Within HSE06 on r²SCAN geometries, an O atom (bonded to 3 Ga; 2.88 Å from the defect) at an O vacancy holding two H (charge 0; as two H on metals; the missing O was bonded to 1 In and 2 Ga; nearest metals Ga at 1.9 Å, In at 2.4 Å, In at 3.1 Å, Ga at 3.3 Å and Ga at 3.4 Å) in a-InGaO (In:Ga = 1:2) (remark: such values missed their lab check; a learned potential made the glass; includes a lasting rearrangement of the glass) is found to have a C_Q(¹⁷O) of 6.52 MHz.

Within HSE06 on r²SCAN geometries, an O atom (bonded to 3 Ga; 3.60 Å from the defect) at interstitial H (charge +1; as a hydroxyl; nearest metals Ga at 2.5 Å, Ga at 2.5 Å, Zn at 2.6 Å, Zn at 2.9 Å and Ga at 3.1 Å) in a-GaZnO (Ga:Zn = 5:1) (remark: such values missed their lab check; a learned potential made the glass) is found to have a C_Q(¹⁷O) of 5.43 MHz.